DFT results

alpha-Al2O3 (space group R-3c, #167), iridium dopant on an aluminum site, charge -3, spin 1/2, about C1 symmetry, nucleus: O with 3 Al at 1.80 to 1.87 Å and 1 Ir at 2.25 Å, 2.25 Å from the atom with the most spin / PBEsol on HSE06 geometries (remark: this charge is never the stable one; the sign means little, as η is near 1) / C_Q(¹⁷O) 1.40 MHz